First-principles data

With r2SCAN+rVV10, we obtain for the reaction Mo(C6H6)2 → C12H11Mo* + H* (by C-H scission) at a full inhibitor layer of (dimethylamino)trimethylsilane (bound by SiMe3(NMe2) → SiC5H14N* + ½ H2; 2.0 per nm²), less one molecule per cell, on bare W(110) surface (1.48 nm² cell) a Bader net atomic charge of the reacting W at the saddle point of 0.36 e, a Bader net atomic charge of the reacting C at the saddle point of -0.45 e and a Bader net atomic charge of the reacting H at the saddle point of -0.16 e.